Computed values

supported Sb6 cluster on low-cristobalite SiO2(101) covered with OSiMe3 at 2.4 groups/nm² and OH at 2.4 groups/nm², not reacted with the substrate by GGA-PBEsol (remark: the same calculation in r2SCAN+rVV10 missed its lab check; may include a change of the surface itself; the flat form isn't level) -> heaped or upright minus flat-lying energy difference -1.99 eV
a 5-atom Pt cluster on θ-TaN(0001), with a full layer of NH in the places of the next N, unreacted with the surface by RPBE (remark: the same calculation in r2SCAN+rVV10 missed its lab check; a lower flat form between the capping groups may have been missed; another search's cluster is lower in this method; a larger cell may hold a lower, longer shape; rests on an intact structure that is metastable against reacting with the surface; an idealized termination) -> heaped or upright minus flat-lying energy difference -0.66 eV